crystal, system, method, remark, result
oxygen vacancy in amorphous Ga–Zn–O (Ga:Zn = 1:5), "150-atom cell, configuration 2", HISS, a learned potential made the glass; not checked against measurements; corrected for the glass's own relaxation, "CTL (+2/0) depth from the CBM, most stable site at each charge 0.53 eV"
"polar orthorhombic Hf0.5Zr0.5O2 whose cation sites are 6.25% La and 6.25% Al, with 3.12% of the O sites vacant to compensate", "relaxed lattice parameters and positions (zero stress), one Hf14Zr14La2Al2O62 SQS, no configurational averaging", r2SCAN+rVV10, the polar phase is strongly distorted, average effective coordination number of Al 4.8; mean Al bond length 1.888 angstrom; average effective coordination number of O 3.1; mean O bond length 2.114 angstrom
gas-phase DEA pathway of AlH(PH3) with AlH⁻ as the ionic fragment and PH3 as the neutral fragment, -, ωB97M-V//ωB97X-D3(BJ), not checked against measurements, thermochemical threshold at 0 K 0.14 eV
gas-phase ion-pair formation e⁻ + AlCl(NHMe) → AlCl⁻ + NHMe⁺ (rearranged) + e⁻, -, B2GP-PLYP-D3(BJ)//ωB97X-D3(BJ), not checked against measurements, thermochemical threshold at 0 K 8.07 eV